First-principles data

formula, symmetry, theory, remark, average nearest-neighbor distance around Fe (CN = 12) [angstrom], average nearest-neighbor distance around Mn (CN = 12) [angstrom]
monoclinic Mn3FePt5Ni7, P2, GGA-PBEsol, -, 2.571, 2.608
Mn3Fe2Pt3Ni4, Pm, GGA-PBEsol, not the ground state, 2.585, 2.587